Computed values

| formula | symmetry | case | measured | method | remark | result |
|---|---|---|---|---|---|---|
| YScPt4Al2 | #187 | Ni_Al, 1-in-8 replacement | - | r²SCAN | - | lattice constant a 4.274 Å; lattice constant c 8.960 Å; mean distance from the doped site to its 6 nearest neighbours 2.585 Å; change in volume per atom -0.479 % |
| CsMnBr3 | #194 | - | a = 7.609 Å (CsNiCl3 type), density 4.33 g/cm³ (CsNiCl3 type, X-ray density) | HSE06 | not the ground state | lattice constant a 7.777 Å; lattice constant c 6.606 Å; density 4.103 g/cm³; mean distance to the nearest neighbour 2.938 Å; shortest distance between two atoms 2.699 Å |
| Pt2Pd3 | I4/mmm | - | - | r²SCAN | - | lattice constant a 2.769 Å; lattice constant c 19.60 Å |
| Hf3TiC2N2 | P4/mmm | - | - | r²SCAN | - | lattice constant a 4.539 Å; lattice constant c 4.498 Å |
| Ca2Au2Al | - | film, in (100) orientation,, slab thickness of about 15 Å, surface indexed in the ordered cell | - | PBEsol | - | lattice constant a 5.798 Å; lattice constant b 7.890 Å; mean distance to the nearest neighbour 2.762 Å; height between the outermost atoms 12.91 Å |
| Mn5Al | #65 | - | - | PBEsol | - | lattice constant a 3.881 Å; lattice constant b 8.800 Å; lattice constant c 3.885 Å; density 7.550 g/cm³; mean distance to the nearest neighbour 2.379 Å; shortest distance between two atoms 2.323 Å |
| Ru7Co3 | #187 | - | - | PBEsol | - | lattice constant a 2.654 Å; lattice constant c 20.55 Å |
| KNaAl2Ge2 | #99 | Si_Ge (site 2 of 2), 25% Si doping | - | r²SCAN | - | lattice constant a 4.192 Å; lattice constant c 8.074 Å; mean distance from the doped site to its 4 nearest neighbours 2.556 Å; change in volume per atom -0.529 % |
| La8CuSn2 | #2 | Sb_Sn, 1-in-6 replacement | - | r²SCAN | - | lattice constant a 5.274 Å; lattice constant b 6.980 Å; lattice constant c 10.45 Å; change in volume per atom -0.022 % |
| zinc-blende ZnS | #216 | As_Zn, 1-in-27 replacement | - | r²SCAN | - | lattice constant a 5.413 Å; mean distance from the doped site to its 4 nearest neighbours 2.553 Å; change in volume per atom 1.317 % |
| LaZrTe3 | C2/m | W substituting for Zr, 1 in 6 | - | r²SCAN | - | lattice constant a 15.84 Å; lattice constant b 4.148 Å; lattice constant c 11.60 Å; mean distance from the doped site to its 6 nearest neighbours 2.876 Å; change in volume per atom -1.342 % |
| NbPd8 | #139 | - | - | r²SCAN | - | lattice constant a 8.308 Å; lattice constant c 3.940 Å; density 11.53 g/cm³; mean distance to the nearest neighbour 2.730 Å; mean distance from Pd to its 12 nearest neighbours 2.778 Å |
| 6R-TaS2 | - | Gd_Ta (site 1 of 2), 1-in-8 replacement | - | rVV10 | - | lattice constant a 3.463 Å; lattice constant c 35.75 Å; mean distance from the doped site to its 6 nearest neighbours 2.649 Å; change in volume per atom 4.045 % |
| La2Fe2GeSi | #99 | Ga_Si, 1-in-4 replacement | - | r²SCAN | - | lattice constant a 4.167 Å; lattice constant c 7.081 Å; mean distance from the doped site to its 4 nearest neighbours 2.445 Å; change in volume per atom 0.531 % |
| La8IrPt5 | #82 | Hf_La (next to 3 Pt), 6.25% Hf doping | - | r²SCAN | - | lattice constant a 9.035 Å; lattice constant c 9.276 Å; mean distance from the doped site to its 3 nearest neighbours 2.771 Å; change in volume per atom -0.872 % |
| RhCo4 | #187 | Fe_Co (site 1 of 5), 4.17% Fe doping | - | PBEsol | - | lattice constant a 2.538 Å; lattice constant c 20.16 Å; mean distance from the doped site to its 12 nearest neighbours 2.496 Å; change in volume per atom 0.176 % |
| Ba3SiO5 | #140 | Cd_Si, 1-in-4 replacement | - | r²SCAN | - | lattice constant a 7.281 Å; lattice constant c 11.68 Å; mean distance from the doped site to its 4 nearest neighbours 2.087 Å; change in volume per atom 3.075 % |
| ordered Zr0.5Ti0.5Pd7 | #123 | - | - | r²SCAN | - | lattice constant a 5.559 Å; lattice constant c 7.872 Å |
| Ta2Co2Al | #127 | Ge_Al, 1-in-6 replacement | - | r²SCAN | - | lattice constant a 6.799 Å; lattice constant c 3.076 Å; mean distance from the doped site to its 14 nearest neighbours 2.901 Å; change in volume per atom -0.135 % |
| HfPd6Al | #123 | Zn_Pd (next to 4 Hf and 8 Pd), 1-in-24 replacement | - | r²SCAN | - | lattice constant a 3.971 Å; lattice constant c 7.676 Å; mean distance from the doped site to its 12 nearest neighbours 2.786 Å; change in volume per atom -0.182 % |
| PuH3 | #194 | - | a = 3.78, c = 6.76 Å (PuH3 type, hexagonal) | PBEsol | not the ground state | lattice constant a 3.674 Å; lattice constant c 6.543 Å |
| Sc3CoAl5 | Amm2 | Ir substituting for Co, 1 in 4 | - | r²SCAN | - | lattice constant a 4.248 Å; lattice constant b 11.85 Å; lattice constant c 6.343 Å; mean distance from the doped site to its 6 nearest neighbours 2.509 Å; change in volume per atom 0.927 % |
| LiRhZn | Pm | - | - | r²SCAN | - | lattice constant a 2.903 Å; lattice constant b 4.134 Å; lattice constant c 6.658 Å; density 7.463 g/cm³; mean distance to the nearest neighbour 2.578 Å; mean distance from Li to its 14 nearest neighbours 2.756 Å |
| La3Se2S | #164 | - | - | r²SCAN | - | lattice constant a 4.256 Å; lattice constant c 10.48 Å |
| Ga5Al3TeSe7 | #156 | - | - | r²SCAN+D3(BJ) | - | lattice constant a 3.792 Å; lattice constant c 32.62 Å |
| Ti2MoAl5 | #123 | Hf_Ti (site 2 of 2), 1-in-8 replacement | - | r²SCAN | - | lattice constant a 3.889 Å; lattice constant c 8.243 Å; mean distance from the doped site to its 12 nearest neighbours 2.840 Å; change in volume per atom 1.034 % |
| Zr3TiSeTe7 | #156 | Bi_Te (site 6 of 7), 1-in-21 replacement | - | r²SCAN+D3(BJ) | - | lattice constant a 3.901 Å; lattice constant c 26.24 Å; mean distance from the doped site to its 3 nearest neighbours 2.986 Å; change in volume per atom -0.815 % |
| BaAgAuS2 | #12 | - | - | r²SCAN | - | lattice constant a 6.031 Å; lattice constant b 14.05 Å; lattice constant c 5.515 Å |
| CaLaPt4Sn2 | P-6m2 | In substituting for Sn, 1 in 8 | - | r²SCAN | - | lattice constant a 4.576 Å; lattice constant c 9.385 Å; mean distance from the doped site to its 6 nearest neighbours 2.764 Å; change in volume per atom 0.015 % |
| Ni5PbAs | #123 | - | - | r²SCAN | - | lattice constant a 3.778 Å; lattice constant c 6.493 Å; density 10.31 g/cm³; mean distance to the nearest neighbour 2.423 Å; mean distance from Pb to its 12 nearest neighbours 2.673 Å |
| Ca2PtGe3 | #191 | Al_Ge, 1-in-12 replacement | - | r²SCAN | - | lattice constant a 8.474 Å; lattice constant c 4.239 Å; mean distance from the doped site to its 3 nearest neighbours 2.425 Å; change in volume per atom 0.705 % |
| In2STe2 | Fdd2 | - | - | PBEsol | - | lattice constant a 10.98 Å; lattice constant b 11.12 Å; lattice constant c 13.11 Å |